* BaEr2Se4 (space group Pnma): r2SCAN+rVV10 shifted to the HSE06 gap real part of the refractive index for E ∥ a at 589 nm 2.62, index of refraction along b at a wavelength of 589 nm 2.69, refractive index for 589 nm light polarised parallel to the c-axis 2.67
* As2Te3O11 (space group P-1): r2SCAN+rVV10 shifted to the HSE06 gap RI (long-wavelength limit) 2.00, electronic contribution to the dielectric constant 4.00, n(589 nm) 2.05, optical anisotropy Δn in the long-wavelength limit 0.201, optical anisotropy Δn (589 nm) 0.228, Abbe number Vd 27
* Sr3Zn4Ga2 (space group #12): r2SCAN shear elastic modulus 21.8 GPa, modulus of elasticity 55.4 GPa, Poisson's ratio 0.27, mass density 4.92 g/cc, bulk modulus of elasticity 35.8 GPa, A^U 2.2
* La6InAl (space group P4/mmm): r2SCAN magnetization 0.050 T, spin polarization of the density of states at the Fermi level 14 %
* BaPb2S3 (space group #71): r2SCAN+rVV10 electron effective mass along the b axis 0.15 m_e, conduction-band effective mass along a 0.64 m_e, electron effective mass along the c axis 1.4 m_e
* Rb3PO4·7H2O (space group #4): r2SCAN Vzz at the P nucleus 0.66 ×10²¹ V/m², η of the EFG at P 0.42
* Cs2TlPaF8 (space group #119): r2SCAN mean Cs Bader volume 34.9 Å3, mean Tl Bader volume 31.5 Å3, mean Pa Bader volume 14.9 Å3, mean F Bader volume 15.7 Å3
* Rb2US3 (space group #12): HSE06 calculated smallest direct band-gap energy Eg,dir 2.62 eV
* TiTa4Nb (space group #164): r2SCAN magnetization 0.079 T, spin polarization of the density of states at the Fermi level 3 %
* K4Y3NpSe8 (space group R-3m): r2SCAN+rVV10 minimum yttrium–selenium bond distance d_min 2.88 Å, minimum neptunium–selenium bond distance d_min 2.94 Å, minimum potassium–selenium bond distance d_min 3.24 Å
* KZnAsCl6 (space group #149): HSE06 calculated energy band gap 4.41 eV
* Ba4MnGa2S6F4 (space group #64): HSE06 calculated smallest direct band-gap energy Eg,dir 3.91 eV
* RbNa2LaCl6 (space group R3): HSE06 calculated smallest direct band-gap energy Eg,dir 6.71 eV, calculated Eg (with SOC) 6.59 eV
* Li2Cr(AsO4)(CO3) (space group #11): r2SCAN+U electron DOS effective mass 2.5 m_e, effective density of states at the conduction band edge at 300 K 9.8e+19 cm⁻³, E(next same-spin CB) − E(lowest CB) 0.07 eV, effective mass of holes 6.4 m_e, valence band DOS mass 10 m_e, effective density of states at the valence band edge at 300 K 8.1e+20 cm⁻³
* Ti3GeN (space group #63): r2SCAN mean Ti Bader volume 10.8 Å3, mean Ge Bader volume 22.8 Å3, mean N Bader volume 11.6 Å3
* La2GaSi (space group Amm2): r2SCAN incompressibility 60 GPa
* RbIn2Sn2Br7 (space group #44): r2SCAN+rVV10 conduction-band effective mass along a 0.36 m_e, electron effective mass along the b axis 1.2 m_e, electron effective mass along the c axis 1.3 m_e
* AuHg3Br (space group #166): r2SCAN+rVV10 Drude plasma frequency 4.20 eV, r.m.s. Fermi speed 11.0 ×10⁵ m/s, interconnect figure of merit ρλ 31.1 ×10⁻¹⁶ Ω m², minimum unscreened plasma frequency 3.80 eV, max. plasma freq. 4.90 eV, ρλ along the most favorable axis 22.3 ×10⁻¹⁶ Ω m²
* SrAu6Zn3 (space group P21/c): r2SCAN Drude plasma frequency 4.30 eV, r.m.s. Fermi speed 6.87 ×10⁵ m/s, interconnect figure of merit ρλ 19.3 ×10⁻¹⁶ Ω m², minimum unscreened plasma frequency 4.08 eV, max. plasma freq. 4.44 eV, ρλ along the most favorable axis 18.2 ×10⁻¹⁶ Ω m²
* Y2Fe2Al2C (space group #12): r2SCAN C 2p orbital occupancy per atom 3.4, DOS-weighted average of E − EF over occupied C 2p states -3.23 eV
* CsBF4 (space group #62): HSE06 calculated smallest direct band-gap energy Eg,dir 10.08 eV, calculated Eg (with SOC) 10.04 eV
* Hf2Co6B (space group #123): r2SCAN Hf spin moment magnitude (with SOC) 0.19 μ_B, total spin magnetic moment with spin-orbit coupling 3.00 μB per formula unit
* Ba3Fe2MoO9 (space group #164): r2SCAN+U shifted to the HSE06 gap photon energy hν at the 1 per micron onset of direct absorption 3.43 eV, calculated excess of the optical onset over the energy gap 0.17 eV, photon energy hν at the 10 per micron onset of direct absorption 3.65 eV, direct absorption coefficient at 589 nm 0.00 per μm, ideal PCE at 0.5 μm absorber thickness (direct transitions only) 1.5 %
* C8H9N3O (space group #2): r2SCAN+rVV10 mh* at 5° from [10−1] 5.7 m_e, mh* at 19° from [111] 38 m_e